First-principles data

1. ZB GaAs, complex of Mg substituting for Ga and the As vacancy (Mg_Ga–V_As), charge +1, spin 1/2, about C3v symmetry, nucleus: As with 4 Ga at 2.43 to 2.49 Å, 2.43 Å from the atom with the most spin, mean of 3 alike: DFT-HSE06 (remark: this charge is never the stable one; not fully relaxed; the isotropic part lacks core polarization; in a test radical the isotropic part was over 25% off the all-electron value) A_iso(⁷⁵As) -0.29 MHz, ⁷⁵As dipolar hyperfine coupling A_dip (A∥ = A_iso + 2A_dip) 5.49 MHz